Computed values

At the DFT (r2SCAN) level, tetragonal Y5GeSe4 (I4/m, tetragonal) shows a bulk modulus of 79 GPa.
At the DFT (r2SCAN) level, tetragonal Pt9Zn2Sn (P4/mmm, tetragonal) shows a bulk modulus of 230 GPa.
At the DFT (r2SCAN) level, Mg6ZnIn2 (P-62m) shows a bulk modulus of 47 GPa.
According to DFT (r2SCAN), tetragonal MgPt2Ga (P4/mmm, tetragonal) has a bulk modulus of 171 GPa.
According to r²SCAN+rVV10, trigonal CuInP2Se6 (P-31c, trigonal) has a bulk modulus of 31 GPa.
According to DFT (r2SCAN), hexagonal LiBa3Os2O9 (P63/mmc, hexagonal) has a bulk modulus of 94 GPa.
According to DFT (r2SCAN), LaIr2GaSi (P4/nmm) has a bulk modulus of 163 GPa.
According to r²SCAN+rVV10, C16H16N6O8 (C2) has a bulk modulus of 18 GPa.
According to r²SCAN+rVV10, La3SnO (P-1) has a bulk modulus of 45 GPa.
At the DFT (r2SCAN) level, Nb5Rh (Cmmm) shows a bulk modulus of 196 GPa.
According to r²SCAN+rVV10, Ag2CdP2S6 (C2/c) has a bulk modulus of 40 GPa.
At the DFT (r2SCAN) level, TiMn2B4 (Immm) shows a bulk modulus of 240 GPa.
According to DFT (r2SCAN), tetragonal V4Fe5Ga (P4/mmm, tetragonal) has a bulk modulus of 114 GPa.
According to DFT (r2SCAN), hexagonal Hf3AuC2 (P63/mmc, hexagonal) has a bulk modulus of 183 GPa.
At the r²SCAN+rVV10 level, Sr6RhPt (Amm2) shows a bulk modulus of 22 GPa.
At the DFT (r2SCAN) level, hexagonal LaYPt4Sn2 (P-6m2, hexagonal) shows a bulk modulus of 124 GPa.
At the r²SCAN+rVV10 level, koettigite (Zn3(AsO4)2·8H2O) shows a bulk modulus of 51 GPa.
According to DFT (r2SCAN), Sc2Au3In (P-3m1) has a bulk modulus of 107 GPa.
At the DFT (r2SCAN) level, Sr2Pt3 (Immm) shows a bulk modulus of 93 GPa.
According to DFT (r2SCAN), monoclinic VMoMn4 (C2, monoclinic) has a bulk modulus of 96 GPa.
According to DFT (r2SCAN), tetragonal LaFeNiSi2 (I-4m2, tetragonal) has a bulk modulus of 111 GPa.
At the DFT (r2SCAN) level, trigonal GaSnTaO6 (P-31c, trigonal) shows a bulk modulus of 217 GPa.
At the r²SCAN+rVV10 level, antiperovskite La3AlN (Pm-3m, cubic) shows a bulk modulus of 71 GPa.
According to DFT (r2SCAN), tetragonal ZnGa3 (P4/mmm, tetragonal) has a bulk modulus of 63 GPa.